Calculated properties

BaSi₂P₂ (P4₂mc) / r2SCAN / n (E ⊥ c) 3.163 / n (E ∥ c) 3.016
Cu2HgSnS4 (Pmn21) / r2SCAN / per-axis rms displacement of Cu atoms from equilibrium at 298 K 0.133 Å / per-axis rms displacement of Hg atoms from equilibrium at 298 K 0.145 Å / per-axis rms displacement of Sn atoms from equilibrium at 298 K 0.100 Å / per-axis rms displacement of S atoms from equilibrium at 298 K 0.107 Å
wurtzite-derived Zn₃WN₄, electrons / r2SCAN + SOC / thermoelectric power at room temperature and a carrier density of 1e+18 cm⁻³ -639 μV K⁻¹ / thermoelectric power at room temperature and a carrier density of 1e+19 cm⁻³ -443 μV K⁻¹ / thermoelectric power at room temperature and a carrier density of 1e+20 cm⁻³ -261 μV K⁻¹ / thermoelectric power at room temperature and a carrier density of 1e+21 cm⁻³ -115 μV K⁻¹
Nb(S₂)(P₂S₆) (Cmce), at 300 K / r2SCAN+rVV10 / phonon frequency below which 50% of the heat is carried for a grain size of 100 nm 44 cm⁻¹ / phonon frequency below which 90% of the heat is carried for a grain size of 100 nm 160 cm⁻¹
CuPt-ordered GaAs₀.₅P₀.₅ / r2SCAN (remark: signs depend on the cell's orientation) / linear EO (Pockels) coefficient r33 -2.02 pm/V / linear EO (Pockels) coefficient r22 1.43 pm/V / linear EO (Pockels) coefficient r13 1.03 pm/V / linear EO (Pockels) coefficient r51 1.02 pm/V
ScSi3 (Cmcm) / r2SCAN / ħΩ_p 5.4 eV / rms Fermi velocity 0.78 ×10⁶ m/s / ħω_ln 25 meV / α²F(ω)/ω-weighted RMS phonon energy 28 meV / product λ⟨ω²⟩ of electron-phonon coupling strength and mean-square phonon energy 390 meV² / λ-weighted median phonon energy 25 meV
LaY₂ScSe₆ (lanthanum yttrium scandium selenide) (R3), electrons / HSE06 + SOC / thermoelectric power at 900 K and a carrier density of 1e+18 cm⁻³ -790 μV K⁻¹ / thermoelectric power at 900 K and a carrier density of 1e+19 cm⁻³ -592 μV K⁻¹ / thermoelectric power at 900 K and a carrier density of 1e+20 cm⁻³ -393 μV K⁻¹ / thermoelectric power at 900 K and a carrier density of 1e+21 cm⁻³ -198 μV K⁻¹
HfZrSi2O8 (I-4m2) / r2SCAN / n (E ⊥ c) 1.930 / n (E ∥ c) 1.981
BaSrVS₄ (barium strontium vanadium sulfide) (P2₁/m) / r2SCAN+U+rVV10 (remark: without LO-TO splitting) / highest-frequency Γ mode without LO–TO splitting 482 cm⁻¹
Tl₂Hg₂PdCl₈ (thallium mercury palladium chloride) (C2/m) / r2SCAN + SOC (remark: The holes are so heavy that they may hop rather than move in bands, which the calculation assumes) / number density of carriers of each sign without doping at 900 K 1.9e+16 cm^-3
Sm₂O₂(CN₂) (P-3m1), at 300 K / r2SCAN / lattice thermal conductivity (kL) 8.8 W m-1 K-1 / lattice thermal conductivity without isotope scattering 9.0 W m-1 K-1 / lattice contribution to the thermal conductivity with 100 nm grains 6.2 W m-1 K-1 / phononic thermal diffusivity 4.3 mm²/s / volumetric heat capacity at constant volume 2.04 MJ/(m³ K) / specific-heat-weighted anharmonic phonon linewidth in percent of frequency 2.3
La₂B₄O₉ (P-1), at 300 K / r2SCAN / median phonon mean free path for heat conduction 63 nm / median vg (heat carriers) 3.6 km/s / median phonon scattering time for heat-carrying modes 14 ps
BaGa₂H₂ (barium gallium hydride) (P-3m1), holes / r2SCAN + SOC (remark: The undoped crystal's own electrons and holes change the coefficient by 10 μV/K or more up to 10²⁰ per cm³ at 300 K, up to 10²⁰ at 600 K and up to 10²⁰ at 900 K, and the second set's often at heavier doping and lower temperature too. Those values, of which some even have their sign reversed, hang on the overlap, and on giving electrons and holes the same relaxation time. r2SCAN can close a real gap. HSE06 gives these bands no gap) / thermoelectric power at room temperature and a carrier density of 1e+18 cm⁻³ -16 μV K⁻¹ / thermoelectric power at room temperature and a carrier density of 1e+19 cm⁻³ -15 μV K⁻¹ / thermoelectric power at room temperature and a carrier density of 1e+20 cm⁻³ -7 μV K⁻¹ / thermoelectric power at room temperature and a carrier density of 1e+21 cm⁻³ 19 μV K⁻¹
SnS (Cmc21) / HSE06 + SOC / relaxation-time-normalized electrical conductivity of the undoped crystal parallel to the a axis at 900 K 0.00083 ×10¹⁸ per Ω m s / intrinsic σ/τ along b at 900 K 0.0019 ×10¹⁸ per Ω m s / intrinsic electrical conductivity in the c direction divided by the relaxation time at 900 K 0.0015 ×10¹⁸ per Ω m s
Li2CrF6 (P21/c), at 300 K / r2SCAN+U / force from third-order IFCs as % of that from second-order IFCs at classical thermal displacements 20 / percentage share of four-phonon interactions in the scattering of heat-conducting phonons 13 / percentage contribution of tunneling to thermal conductivity 20
ordered CuGaTe₀.₅S₁.₅ (C2) / r2SCAN / 1D RMS atomic displacement (S, 0 K) 4.9 pm / 1D RMS atomic displacement (S, 300 K) 9.1 pm / 1D RMS atomic displacement (Cu, 0 K) 5.2 pm / 1D RMS atomic displacement (Cu, 300 K) 12.1 pm / 1D RMS atomic displacement (Ga, 0 K) 4.3 pm / 1D RMS atomic displacement (Ga, 300 K) 9.4 pm